DFT results

According to DFT (r2SCAN), CsAu(NH3) (space group C2/c) has an elastic constant (C46) of 0.3 GPa.
According to DFT (r2SCAN), NbSrF7 (space group No. 11) has an elastic constant (C11) of 84.9 GPa, an elastic constant (C12) of 39.5 GPa, an elastic constant (C13) of 34.2 GPa, an elastic constant (C22) of 106 GPa, an elastic constant (C23) of 44.3 GPa and an elastic constant (C33) of 105 GPa.
At the r2SCAN+rVV10 level, BSF (space group No. 11) shows an elastic constant (C11) of 21.9 GPa, an elastic constant (C12) of 8.4 GPa, an elastic constant (C13) of 0.8 GPa, an elastic constant (C22) of 178 GPa, an elastic constant (C23) of 2.4 GPa and an elastic constant (C33) of 45.8 GPa.
At the DFT (r2SCAN) level, Pt2VNb (space group No. 123) shows an elastic constant (C11) of 365 GPa, an elastic constant (C12) of 233 GPa, an elastic constant (C13) of 166 GPa, an elastic constant (C33) of 444 GPa, an elastic constant (C44) of 159 GPa and an elastic constant (C66) of 213 GPa.
According to DFT (r2SCAN), monoclinic double perovskite TaHoSr2O6 has an elastic constant (C11) of 251 GPa, an elastic constant (C12) of 119 GPa, an elastic constant (C13) of 93.8 GPa, an elastic constant (C22) of 255 GPa, an elastic constant (C23) of 84.1 GPa and an elastic constant (C33) of 281 GPa.
According to r2SCAN+rVV10, C13H16O (space group Cc) has an elastic constant (C44) of 11.2 GPa, an elastic constant (C55) of 7.0 GPa, an elastic constant (C66) of 5.2 GPa, an elastic constant (C15) of 2.0 GPa, an elastic constant (C25) of 0.3 GPa and an elastic constant (C35) of 0.5 GPa.
According to DFT (r2SCAN), Nb5Ba16N19 (space group No. 2) has an elastic constant (C11) of 93.8 GPa, an elastic constant (C12) of 47.8 GPa, an elastic constant (C13) of 46.2 GPa, an elastic constant (C22) of 85.1 GPa, an elastic constant (C23) of 48.4 GPa and an elastic constant (C33) of 86.6 GPa.
According to DFT (r2SCAN), SmCoC2 (space group Amm2) has an elastic constant (C44) of 140 GPa, an elastic constant (C55) of 86.6 GPa and an elastic constant (C66) of 85.3 GPa.
At the DFT (r2SCAN) level, GaPtSc (space group No. 62) shows an elastic constant (C44) of 61.0 GPa, an elastic constant (C55) of 19.0 GPa and an elastic constant (C66) of 31.8 GPa.
At the r2SCAN+rVV10 level, Ga2CaBa2P4 (space group No. 12) shows an elastic constant (C46) of 2.8 GPa.
According to DFT (r2SCAN), NiSc (space group No. 63) has an elastic constant (C44) of 42.0 GPa, an elastic constant (C55) of 44.4 GPa and an elastic constant (C66) of 27.3 GPa.
According to DFT (r2SCAN), ZnAg2F6 (space group No. 14) has an elastic constant (C44) of 15.3 GPa, an elastic constant (C55) of 21.9 GPa, an elastic constant (C66) of 18.4 GPa, an elastic constant (C15) of -24.6 GPa, an elastic constant (C25) of -4.0 GPa and an elastic constant (C35) of -14.2 GPa.
According to r2SCAN+rVV10, C16H14O2 (space group P21) has an elastic constant (C46) of 1.7 GPa.
According to DFT (r2SCAN), Sc4SiPSe2 (space group P2/m) has an elastic constant (C44) of 70.2 GPa, an elastic constant (C55) of 69.7 GPa, an elastic constant (C66) of 59.3 GPa, an elastic constant (C15) of -15.4 GPa, an elastic constant (C25) of 15.6 GPa and an elastic constant (C35) of 0.2 GPa.
According to DFT (r2SCAN), PbVO6P (space group No. 14) has an elastic constant (C11) of 77.0 GPa, an elastic constant (C12) of 57.6 GPa, an elastic constant (C13) of 63.8 GPa, an elastic constant (C22) of 172 GPa, an elastic constant (C23) of 66.2 GPa and an elastic constant (C33) of 139 GPa.
According to DFT (r2SCAN), Pt2MgCa2 (space group No. 71) has an elastic constant (C11) of 127 GPa, an elastic constant (C12) of 65.7 GPa, an elastic constant (C13) of 51.0 GPa, an elastic constant (C22) of 147 GPa, an elastic constant (C23) of 38.5 GPa and an elastic constant (C33) of 105 GPa.
At the DFT (r2SCAN) level, Ag3Ca4Ge (space group No. 166) shows an elastic constant (C11) of 80.7 GPa, an elastic constant (C12) of 28.5 GPa, an elastic constant (C13) of 23.3 GPa, an elastic constant (C33) of 79.2 GPa, an elastic constant (C44) of 21.8 GPa and an elastic constant (C14) of -4.8 GPa.
At the DFT (r2SCAN) level, BaSrAl4O8 (space group Imm2) shows an elastic constant (C44) of 56.2 GPa, an elastic constant (C55) of 50.2 GPa and an elastic constant (C66) of 49.5 GPa.
At the r2SCAN+rVV10 level, AuAsSe (space group No. 29) shows an elastic constant (C44) of 40.7 GPa, an elastic constant (C55) of 9.8 GPa and an elastic constant (C66) of 5.6 GPa.
According to DFT (r2SCAN), VNi6Pd (space group P4/mmm) has an elastic constant (C11) of 345 GPa, an elastic constant (C12) of 118 GPa, an elastic constant (C13) of 189 GPa, an elastic constant (C33) of 264 GPa, an elastic constant (C44) of 129 GPa and an elastic constant (C66) of 59.9 GPa.
According to DFT (r2SCAN), Cu3Ti2 (space group No. 129) has an elastic constant (C11) of 193 GPa, an elastic constant (C12) of 144 GPa, an elastic constant (C13) of 113 GPa, an elastic constant (C33) of 231 GPa, an elastic constant (C44) of 83.9 GPa and an elastic constant (C66) of 130 GPa.
At the DFT (r2SCAN) level, ZnPt6Ir (space group No. 12) shows an elastic constant (C44) of 96.3 GPa, an elastic constant (C55) of 61.5 GPa, an elastic constant (C66) of 97.1 GPa, an elastic constant (C15) of -8.6 GPa, an elastic constant (C25) of -1.5 GPa and an elastic constant (C35) of 19.2 GPa.
At the r2SCAN+rVV10 level, Na4MgSi2Te6 (space group C2) shows an elastic constant (C11) of 52.0 GPa, an elastic constant (C12) of 13.8 GPa, an elastic constant (C13) of 16.6 GPa, an elastic constant (C22) of 52.2 GPa, an elastic constant (C23) of 13.6 GPa and an elastic constant (C33) of 42.6 GPa.
At the DFT (r2SCAN) level, RhV2Se4 (space group C2/m) shows an elastic constant (C11) of 156 GPa, an elastic constant (C12) of 56.1 GPa, an elastic constant (C13) of 39.3 GPa, an elastic constant (C22) of 128 GPa, an elastic constant (C23) of 44.8 GPa and an elastic constant (C33) of 150 GPa.
According to DFT (r2SCAN), AlMo4 (space group No. 87) has an elastic constant (C16) of 7.1 GPa.
According to r2SCAN+rVV10, BiSn2Sb (space group No. 166) has an elastic constant (C11) of 93.4 GPa, an elastic constant (C12) of 32.7 GPa, an elastic constant (C13) of 47.0 GPa, an elastic constant (C33) of 78.4 GPa, an elastic constant (C44) of 44.6 GPa and an elastic constant (C14) of 20.8 GPa.
According to DFT (r2SCAN), Ag6CrSiO8 (space group I41/amd) has an elastic constant (C11) of 100 GPa, an elastic constant (C12) of 67.3 GPa, an elastic constant (C13) of 71.3 GPa, an elastic constant (C33) of 123 GPa, an elastic constant (C44) of 28.6 GPa and an elastic constant (C66) of 28.1 GPa.
At the DFT (r2SCAN) level, Hf3Se4 (space group No. 12) shows an elastic constant (C46) of 1.0 GPa.
According to r2SCAN+rVV10, C16H8S4Se4 (space group No. 2) has an elastic constant (C11) of 13.6 GPa, an elastic constant (C12) of 10.0 GPa, an elastic constant (C13) of 9.1 GPa, an elastic constant (C22) of 22.6 GPa, an elastic constant (C23) of 7.7 GPa and an elastic constant (C33) of 31.0 GPa.
According to r2SCAN+rVV10, BaB2Se4 (space group No. 9) has an elastic constant (C11) of 48.0 GPa, an elastic constant (C12) of 23.2 GPa, an elastic constant (C13) of 25.3 GPa, an elastic constant (C22) of 50.2 GPa, an elastic constant (C23) of 23.1 GPa and an elastic constant (C33) of 71.6 GPa.
At the r2SCAN+rVV10 level, C26H16N6 (space group No. 2) shows an elastic constant (C45) of 0.0 GPa, an elastic constant (C46) of -5.1 GPa and an elastic constant (C56) of -1.8 GPa.
According to DFT (r2SCAN), AlFe8Y3 (space group No. 160) has an elastic constant (C11) of 167 GPa, an elastic constant (C12) of 61.5 GPa, an elastic constant (C13) of 55.2 GPa, an elastic constant (C33) of 192 GPa, an elastic constant (C44) of 39.2 GPa and an elastic constant (C14) of -6.9 GPa.